1. amorphous HfF₄, reaction Hf* + 4 F* + HNMe2(g) → Hf vacancy + HfF3(NMe2)(g) + HF(g) at a top Hf atom (originally bonded to 6 F), 1.39 nm² supercell: HSE06-D3(BJ)//r2SCAN+rVV10 (remark: r2SCAN+rVV10 missed its lab check on which materials etch; one site of one small amorphous model) overall reaction energy per atom removed 3.76 eV
2. fluorinated β-Ga₂O₃(010) with 11.6 F/nm², reaction Ga* + 3 F* + 2 SiI4(g) → Ga vacancy + GaFI2(g) + 2 SiFI3(g) at a top Ga atom (originally bonded to 3 F and 2 O), 1.37 nm² supercell: ωB97M-V//r2SCAN+rVV10 (remark: r2SCAN+rVV10 missed its lab check on which materials etch; the surface is metastable, as it has a lower form) overall reaction energy per atom removed 2.56 eV
3. fluorine-terminated bixbyite-type In₂O₃(111) with a F surface density of 3.4 nm⁻², reaction In* + 3 F* + Hacac(g) → In vacancy + InF2(acac)(g) + HF(g) at a top In atom (originally bonded to 3 O and 3 F), 1.78 nm² supercell: r2SCAN+rVV10 (remark: this method missed its lab check on which materials etch) overall reaction energy per atom removed 5.70 eV
4. fivefold-coordinated site on the α-AlF₃ (011̄2) surface, reaction Al* + 3 F* + NH3(g) → Al vacancy + AlF2(NH2)(g) + HF(g) at a top Al atom (originally bonded to 5 F), 1.92 nm² supercell: r2SCAN+rVV10 (remark: this method missed its lab check on which materials etch) overall reaction energy per atom removed 6.56 eV
5. LaF3(0001), reaction La* + 3 F* + 3 HBr(g) → La vacancy + LaBr3(g) + 3 HF(g) at a top La atom (originally bonded to 9 F), 1.33 nm² cell: HSE06-D3(BJ)//r2SCAN+rVV10 (remark: r2SCAN+rVV10 missed its lab check on which materials etch) overall reaction energy per atom removed 5.60 eV
6. amorphous HfO2 with 6.7 F per nm², reaction Hf* + 4 F* + 4 HI(g) → Hf vacancy + HfI4(g) + 4 HF(g) at a top Hf atom (originally bonded to 5 F and 1 O), 1.19 nm² cell: r2SCAN+rVV10 (remark: this method missed its lab check on which materials etch; one patch of a glass that a learned potential made; the surface is metastable, as it has a lower form) overall reaction energy per atom removed 5.62 eV
7. amorphous AlOF, reaction Al* + 3 F* + 2 HCOOH(g) → Al vacancy + AlF(HCOO)2(g) + 2 HF(g) at a top Al atom (originally bonded to 4 F and 2 O), rebuilt surface, 1.39 nm² simulation cell: r2SCAN+rVV10 (remark: this method missed its lab check on which materials etch; one site of one small amorphous model) overall reaction energy per atom removed 5.35 eV
8. non-crystalline Al₂O₃ with 7.2 F atoms per square nanometre, reaction Al* + 3 F* + 3 H2(g) → Al vacancy + AlH3(g) + 3 HF(g) at a top Al atom (originally bonded to 2 O and 2 F), 1.11 nm² supercell: rev-vdW-DF2//r2SCAN+rVV10 (remark: r2SCAN+rVV10 missed its lab check on which materials etch; one patch of a glass that a learned potential made; the surface is metastable, as it has a lower form) overall reaction energy per atom removed 7.87 eV
9. fluorinated (1̄11) facet of m-HfO₂ carrying 18.3 F per square nanometre, reaction Hf* + 4 F* + 2 HCOOH(g) → Hf vacancy + HfF2(HCOO)2(g) + 2 HF(g) at a top Hf atom (originally bonded to already come out onto the surface, 6.3 Å from its site, and has 6 F), rebuilt surface, 1.31 nm² simulation cell: ωB97M-V//r2SCAN+rVV10 (remark: r2SCAN+rVV10 missed its lab check on which materials etch; the surface has many rebuilt forms, and lower ones may exist; the surface is metastable, as it has a lower form) overall reaction energy per atom removed 3.17 eV
10. fluorinated w-ZnO(101̄0) (11.9 F/nm²), reaction Zn* + 2 F* + CH3CN(g) → Zn vacancy + ZnF2(CH3CN)(g) at a top Zn atom (originally bonded to 4 F and 1 O), 1.34 nm² supercell: HSE06-D3(BJ)//r2SCAN+rVV10 (remark: not checked against measurements; the surface is metastable, as it has a lower form) overall reaction energy per atom removed 1.95 eV
11. (100) surface of HfF₄, reaction Hf* + 4 F* + 2 CH3OH(g) → Hf vacancy + HfF2(OCH3)2(g) + 2 HF(g) at a top Hf atom (originally bonded to 6 F), 1.52 nm² supercell: rev-vdW-DF2//r2SCAN+rVV10 (remark: r2SCAN+rVV10 missed its lab check on which materials etch) overall reaction energy per atom removed 3.44 eV
12. (101̄4) surface of MgCl₂, reaction Mg* + 2 Cl* + en(g) → Mg vacancy + MgCl2(en)(g) (en = ethylenediamine) at a top Mg atom (originally bonded to 5 Cl), 1.56 nm² supercell: RPBE//r2SCAN+rVV10 (remark: not checked against measurements) overall reaction energy per atom removed 0.22 eV
13. amorphous GaF3, reaction Ga* + 3 F* + 2 CH4(g) → Ga vacancy + GaF(CH3)2(g) + 2 HF(g) at a top Ga atom (originally bonded to 5 F), 1.39 nm² cell: RPBE//r2SCAN+rVV10 (remark: r2SCAN+rVV10 missed its lab check on which materials etch; one site of one small amorphous model) overall reaction energy per atom removed 3.20 eV
14. β-ZrF₄(100) surface, reaction Zr* + 4 F* + CF3COOH(g) → Zr vacancy + ZrF3(CF3COO)(g) + HF(g) at a top Zr atom (originally bonded to 6 F), 1.54 nm² supercell: rev-vdW-DF2//r2SCAN+rVV10 (remark: r2SCAN+rVV10 missed its lab check on which materials etch) overall reaction energy per atom removed 2.89 eV
15. bulk InF₃ crystal (space group R-3c), etch reaction InF3(s) + 2 HI(g) → InFI2(g) + 2 HF(g): HSE06-D3(BJ)//r2SCAN+rVV10 (remark: only r2SCAN+rVV10 has a lab check's verdict) overall reaction energy per atom removed 1.10 eV
16. Cu(111) with a single adatom, reaction Cu* + HCl(g) + 2 PMe3(g) → CuCl(PMe3)2(g) + 0.5 H2(g) at the added Cu atom (originally bonded to 3 Cu), 1.37 nm² supercell: rev-vdW-DF2//r2SCAN+rVV10 (remark: not checked against measurements) overall reaction energy per atom removed -1.87 eV
17. 5-coordinated surface site of ScF₃ (100), reaction Sc* + 3 F* + 2 CH4(g) → Sc vacancy + ScF(CH3)2(g) + 2 HF(g) at a top Sc atom (originally bonded to 5 F), 1.62 nm² supercell: r2SCAN+rVV10 (remark: this method missed its lab check on which materials etch; the vacancy's form may be peculiar to r2SCAN+rVV10) overall reaction energy per atom removed 10.79 eV
18. bulk CuCl2 (space group C2/m), etch reaction CuCl2(s) + pyridine(g) → CuCl2(py)(g) (py = pyridine): HSE06-D3(BJ)//r2SCAN+rVV10 (remark: only r2SCAN+rVV10 has a lab check's verdict) overall reaction energy per atom removed 0.57 eV
19. (110) surface of MgF₂, reaction Mg* + 2 F* + Si(CH3)3(OCH3)(g) → Mg vacancy + MgF(OCH3)(g) + SiF(CH3)3(g) at a top Mg atom (originally bonded to 5 F), 1.58 nm² supercell: HSE06-D3(BJ)//r2SCAN+rVV10 (remark: r2SCAN+rVV10 missed its lab check on which materials etch) overall reaction energy per atom removed 6.08 eV
20. (010) surface of YF₃, reaction Y* + 3 F* + HCl(g) → Y vacancy + YF2Cl(g) + HF(g) at a top Y atom (originally bonded to 8 F), 1.66 nm² supercell: rev-vdW-DF2//r2SCAN+rVV10 (remark: r2SCAN+rVV10 missed its lab check on which materials etch) overall reaction energy per atom removed 5.67 eV
21. bulk NiCl2 (space group R-3m), etch reaction NiCl2(s) + en(g) → NiCl2(en)(g) (en = ethylenediamine): HSE06-D3(BJ)//r2SCAN+rVV10 (remark: only r2SCAN+rVV10 has a lab check's verdict) overall reaction energy per atom removed 0.25 eV
22. fluorinated monoclinic ZrO2(-111), with 18.0 F per nm², reaction Zr* + 4 F* + CH3OH(g) → Zr vacancy + ZrF3(OCH3)(g) + HF(g) at a top Zr atom (originally bonded to already come out onto the surface, 6.4 Å from its site, and has 6 F), in a rebuilt form of the surface, 1.33 nm² cell: rev-vdW-DF2//r2SCAN+rVV10 (remark: r2SCAN+rVV10 missed its lab check on which materials etch; the surface has many rebuilt forms, and lower ones may exist; the surface is metastable, as it has a lower form) overall reaction energy per atom removed 2.35 eV
23. bulk LiF crystal (space group Fm-3m), etch reaction LiF(s) + H2(g) → LiH(g) + HF(g): ωB97M-V//r2SCAN+rVV10 (remark: only r2SCAN+rVV10 has a lab check's verdict) overall reaction energy per atom removed 4.95 eV
24. clean (100) surface of MgO, reaction Mg* + 2 Hacnac(g) → Mg vacancy holding 2 H + Mg(acnac)2(g) (acnac = 4-iminopent-2-en-2-olate) at a top Mg atom (originally bonded to 5 O), 1.41 nm² supercell: HSE06-D3(BJ)//r2SCAN+rVV10 (remark: r2SCAN+rVV10 missed its lab check on which materials etch) overall reaction energy per atom removed 0.79 eV